1. calcium platinum gold antimonide (CaPtAuSb₂) in P2₁/m, No. 11: r2SCAN average interband ε₂ between 800 and 2500 nm 35
2. SmRhIn in P-62m: r2SCAN average interband ε₂ between 800 and 2500 nm 44
3. Sc₃HfIr₂ intermetallic in Pmc2₁, No. 26: r2SCAN average interband ε₂ between 800 and 2500 nm 33
4. Sc₂CuAl₈ intermetallic in P4/mmm, No. 123: r2SCAN average interband ε₂ between 800 and 2500 nm 31